Calculated properties

[r2SCAN+rVV10] orthorhombic Ga₉Ni₂Mg₃ (space group Immm, orthorhombic): formation energy from the elements = -0.20 eV/atom